crystal, space group, case, functional, ΔE_sub [eV]
SrMgHfPt2, "I-4m2, tetragonal", "Au substituting for Pt, 1 out of 10", r²SCAN, 1.06